| crystal | space group | theory | mean spin-splitting energy ⟨ΔE⟩ at E_F (r²SCAN) [meV] |
|---|---|---|---|
| LaIrSi | P213 | r²SCAN with spin-orbit coupling | 82 |